DFT results

α-cristobalite SiO2(101) with 4.9 single silanols per nm², band of the Si-O stretch of O bonded to Hf and Si (mixed with the bend of OH bonded to Hf and Si; Hf-O stretch of O bonded to Hf and Si; one mode per cell) at the reacting site before the step O-HfCl(OH)2* + H2O → O-Hf(OH)3* + HCl (earlier: HfCl4 binds at O-H and loses Cl as HCl, then H2O replaces the grafted group's Cl with OH, releasing HCl (twice)), 1.6 nm² cell by PBEsol (remark: not checked against measurements; rough, from few k-points) => infrared band strength per cell, summed over the two in-plane axes 63 km/mol
β-Si₃N₄(0001) surface terminated with 6.0 OH and 6.0 NH per nm², band of the O-H stretch of hydrogen-bonded OH bonded to Si (one mode per cell) at the reacting site after the step O-H* + HfCl4 → O-HfCl3* + HCl, 1.5 nm² surface cell by PBEsol (remark: not checked against measurements; the product may have lower forms) => absolute IR intensity A per cell (E-field perpendicular to the surface) 12 km/mol
clean (0001) surface of ruthenium, band of the rock of CH2 bonded to C and two Ru (mixed with the wag of CH2 bonded to C and two Ru; twist of CH2 bonded to C and two Ru; the highest in wavenumber of 3 such; one mode per cell) at the reacting site after the step Et* → CH2=CH2* + H* (earlier: Et is adsorbed alone), 1.0 nm² surface cell by rev-vdW-DF2 (remark: not checked against measurements; the product may have lower forms) => absolute IR intensity A per cell (E-field perpendicular to the surface) 0.0 km/mol
H-terminated Si₀.₅Ge₀.₅(100)-(2×1) (one H per dimer atom), band of the C-H stretch of CH2 bonded to C and N (the higher in wavenumber of 2 such; 2 modes per cell) at the reacting site after the step Si-H* + Hf(NEtMe)4 → Si-Hf(NEtMe)3* + HNEtMe, 1.2 nm² surface cell by r²SCAN+rVV10 (remark: not checked against measurements; one random arrangement of the alloy; the product may have lower forms) => absolute IR intensity A per cell (E-field perpendicular to the surface) 4.0 km/mol
hydroxylated monoclinic HfO2(-111), with 2.3 terminal OH and 2.3 bridging OH per nm², band of the Hf-O stretch of OH bonded to two Hf (the lower in wavenumber of 2 such; one mode per cell) at the reacting site after the step O-HfCl3* + H2O → O-HfCl2(OH)* + HCl (earlier: HfCl4 binds at O-H and loses Cl as HCl), 1.3 nm² cell by PBEsol (remark: not checked against measurements; the product may have lower forms; less sure, as it couples to atoms that were held) => absolute IR intensity A per cell (E-field perpendicular to the surface) 12 km/mol
Si(100)-(2×1), with one H on each dimer atom, band of the bend of SiH bonded to three Si (4 modes per cell) at the reacting site after the step Si-H* + Si(nPr)Cl3 → Si-Si(nPr)Cl2* + HCl, 1.2 nm² cell by r²SCAN+rVV10 (remark: not checked against measurements; the product may have lower forms) => absolute IR intensity A per cell (E-field perpendicular to the surface) 0.3 km/mol
clean (110) surface of molybdenum, band of the Mo-O stretch of O bonded to C and three Mo (mixed with the skeletal bend at Mo bonded to 10 Mo and O; the lower in wavenumber of 2 such; one mode per cell) at the reacting site before the step OMe* → O* + CH3* (earlier: OMe is adsorbed alone), 1.1 nm² surface cell by rev-vdW-DF2 (remark: not checked against measurements) => absolute IR intensity A per cell (E-field perpendicular to the surface) 0.1 km/mol
clean (110) surface of tungsten, band of the bend of CH bonded to two C and two W (mixed with the bend of CH bonded to two C and W; C-C stretch of CH bonded to two C and W; the 2nd highest in wavenumber of 5 such; one mode per cell) at the reacting site after the step RuCp2 → Ru(C5H5)* + C5H5*, 1.1 nm² surface cell by r²SCAN+rVV10 (remark: not checked against measurements; the product may have lower forms) => absolute IR intensity A per cell (E-field perpendicular to the surface) 0.2 km/mol
hydroxylated α-Al2O3(0001), with 15.3 bridging OH per nm², band of the bend of OH bonded to two Al (the higher in wavenumber of 2 such; 2 modes per cell) at the reacting site after the step O-H* + HfBr4 → O-HfBr3* + HBr, 1.4 nm² cell by PBEsol (remark: not checked against measurements; the product may have lower forms; rough, from few k-points) => infrared band strength per cell, summed over the two in-plane axes 420 km/mol
bare Ir(111), band of the rock of CH3 bonded to Si (the highest in wavenumber of 3 such; 3 modes per cell) at the reacting site after the step SiHMe3 → SiMe3* + H*, 1.0 nm² cell by rev-vdW-DF2 (remark: not checked against measurements; the product may have lower forms) => absolute IR intensity A per cell (E-field perpendicular to the surface) 62 km/mol
amorphous InGaZnO4 with 6.9 OH per nm², band of the Si-O stretch of O bonded to Ga and Si (mixed with the scissor of SiH2 bonded to two O; one mode per cell) at the reacting site after the step O-SiH3* + H2O → O-SiH2(OH)* + H2 (earlier: SiH3(NiPr2) binds at O-H and loses NiPr2 as HNiPr2), 1.2 nm² cell by PBEsol (remark: not checked against measurements; one small patch, and a learned potential made the glass; the product may have lower forms; rough, from few k-points) => infrared band strength per cell, summed over the two in-plane axes 300 km/mol
H-covered 4H-SiC(0001) with bilayer steps, band of the bend of CH bonded to three Si (mixed with the antisymmetric Si-C stretch of CH bonded to three Si; 4 modes per cell) at the reacting site before the step H* + H* → H2(g) (at two neighbouring atoms of a step's edge (C-H and C-H); with very narrow terraces), 2.6 nm² cell by rev-vdW-DF2 (remark: not checked against measurements) => absolute IR intensity A per cell (E-field perpendicular to the surface) 22 km/mol